When rhombohedral B4C (R-3m) is calculated with r²SCAN, the theoretical electronic band gap is 1.79 eV. When it is measured, the band gap is 2.0 eV (icosahedral).